When the band of the O-H stretch of OH bonded to Hf and Si (one mode per cell) at the reacting site before the step O-HfCl2(OH)* + H2O → O-HfCl(OH)2* + HCl (earlier: HfCl4 binds at O-H and loses Cl as HCl, then H2O replaces the grafted group's Cl with OH, releasing HCl) on low-cristobalite SiO₂(101) (single-silanol coverage: 4.9 nm⁻²) (1.6 nm² cell) is calculated with rev-vdW-DF2 (remark: such values missed their lab check in r2SCAN+rVV10), the harmonic frequency is 3584 cm^-1.